First-principles data

| Compound | Symmetry | System | Functional | Remark | Result |
|---|---|---|---|---|---|
| rhombohedral C3GeSn | R3m | - | MACE-MPA-0 (machine-learned potential) | - | min. optical phonon freq. at Γ (imag. as negative) 58.26 cm⁻¹ |
| tetragonal ClILi2 | P4mm | - | MACE-MPA-0+D3(BJ) (machine-learned potential) | - | min. optical phonon freq. at Γ (imag. as negative) 112.5 cm⁻¹ |
| rhombohedral calcium chloride | R-3m | - | rev-vdW-DF2 | - | min. optical phonon freq. at Γ (imag. as negative) 165.8 cm⁻¹ |
| trigonal magnesium tin nitride | P3m1 | at the lattice parameters of MgGeN2 | GGA-PBE | - | min. optical phonon freq. at Γ (imag. as negative) 92.48 cm⁻¹ |
| monoclinic HfN6Nb3Ti2 | C2/m | - | GGA-PBEsol | - | min. optical phonon freq. at Γ (imag. as negative) 83.39 cm⁻¹ |
| InBAl2Sb4 | Pmm2 | - | PET-OMAD-S (machine-learned potential) | - | min. optical phonon freq. at Γ (imag. as negative) 35.59 cm⁻¹ |
| rhombohedral AlAsGaSb | R3m | - | GGA-PBE | - | min. optical phonon freq. at Γ (imag. as negative) 49.92 cm⁻¹ |
| orthorhombic TaTi | Cmmm | - | GGA-PBE | - | min. optical phonon freq. at Γ (imag. as negative) -31.72 cm⁻¹ |
| ZnSnO3 | C2/m | - | GGA-PBE | - | min. optical phonon freq. at Γ (imag. as negative) 72.79 cm⁻¹ |
| C54 Al2Ru | - | under uniaxial strain of -2% in the [100] direction | GGA-PBEsol | - | min. optical phonon freq. at Γ (imag. as negative) 141.6 cm⁻¹ |
| rhombohedral AlAsInP | R3m | +3% biaxial strain parallel to (0001), zero out-of-plane strain | PET-OMat-S (machine-learned potential) | - | min. optical phonon freq. at Γ (imag. as negative) 71.17 cm⁻¹ |
| tetragonal Al2CuNi | P4/mmm | biaxially strained by +2.4% in the (001) plane | PW91 | - | min. optical phonon freq. at Γ (imag. as negative) 140.4 cm⁻¹ |
| tetragonal C2FTi3 | P-4m2 | - | PET-OMat-S (machine-learned potential) | - | min. optical phonon freq. at Γ (imag. as negative) 94.48 cm⁻¹ |
| wurtzite cadmium selenide | P63mc | under uniaxial strain of -3% in the [0001] direction | PBE+D3 | - | min. optical phonon freq. at Γ (imag. as negative) 28.52 cm⁻¹ |
| GeSi3C4 | P3m1 | +1.5% biaxial strain in the (0001) plane | GGA-PBEsol | - | min. optical phonon freq. at Γ (imag. as negative) 146.1 cm⁻¹; mean clamped-ion dielectric constant 7.487 |
| hexagonal hafnium nitride | P63/mmc | under uniaxial strain of +1.2% in the [0001] direction | r²SCAN | - | min. optical phonon freq. at Γ (imag. as negative) 124.8 cm⁻¹ |
| B31 nickel monosilicide | - | P = 10 GPa | GGA-PBEsol | - | min. optical phonon freq. at Γ (imag. as negative) 169.0 cm⁻¹ |
| rhombohedral C8Si7Ta | R3m | - | SevenNet-0 (machine-learned potential) | - | min. optical phonon freq. at Γ (imag. as negative) 60.13 cm⁻¹ |
| trigonal AlGaP2 | P3m1 | P = 8 GPa | DFT-LDA | - | min. optical phonon freq. at Γ (imag. as negative) 61.19 cm⁻¹ |
| Cu2Nb2O7 | C2 | - | CHGNet 0.3.0 (machine-learned potential) | - | min. optical phonon freq. at Γ (imag. as negative) 34.39 cm⁻¹ |
| GeTe | - | sheet, +1% biaxial strain in its plane | SevenNet-0 (machine-learned potential) | - | min. optical phonon freq. at Γ (imag. as negative) 55.77 cm⁻¹ |
| LaHg2 | P6/mmm | - | GGA-PBE | - | min. optical phonon freq. at Γ (imag. as negative) 39.17 cm⁻¹ |
| trigonal Ga3InSe3Te | P3m1 | biaxially strained by +1.5% in the (0001) plane | r2SCAN+rVV10 | - | min. optical phonon freq. at Γ (imag. as negative) 17.99 cm⁻¹ |
| trigonal In3P2Sb | P3m1 | - | PET-OMAD-S+D3(BJ) (machine-learned potential) | - | min. optical phonon freq. at Γ (imag. as negative) 38.00 cm⁻¹ |
| germanium selenide | - | 2D form | RPBE | doubtful: it relaxed to a cell whose proportions differ from the given one's by over 8% | min. optical phonon freq. at Γ (imag. as negative) 54.54 cm⁻¹ |
| trigonal CdMgSSe | P3m1 | biaxially strained by +1.5% in the (0001) plane | GGA-PBE | - | min. optical phonon freq. at Γ (imag. as negative) 49.64 cm⁻¹; mean clamped-ion dielectric constant 5.339; orientationally averaged refractive index in the long-wavelength limit 2.311 |
| hexagonal MoSe4W | P-6m2 | +2.4% biaxial strain parallel to (0001), zero out-of-plane strain | PBE+D3(BJ) | - | min. optical phonon freq. at Γ (imag. as negative) 25.18 cm⁻¹ |
| hcp ruthenium | - | - | GGA-PBE | - | min. optical phonon freq. at Γ (imag. as negative) 194.2 cm⁻¹ |
| monoclinic O8Si2SnTi | C2 | - | MACE-MPA-0+D3(BJ) (machine-learned potential) | - | min. optical phonon freq. at Γ (imag. as negative) 52.04 cm⁻¹ |
| TaMo | Pm-3m | +1.8% shear strain between [001] and [110] | GGA-PBEsol | - | min. optical phonon freq. at Γ (imag. as negative) 227.2 cm⁻¹ |
| orthorhombic HfO8Ti2Zr | Cmm2 | - | PET-MAD-S 1.6 (machine-learned potential) | - | min. optical phonon freq. at Γ (imag. as negative) 34.12 cm⁻¹ |
| tetragonal GeSi2Sn | P-4m2 | -3% axial strain along [001] at fixed cross-section | GGA-PBEsol | - | min. optical phonon freq. at Γ (imag. as negative) 61.97 cm⁻¹ |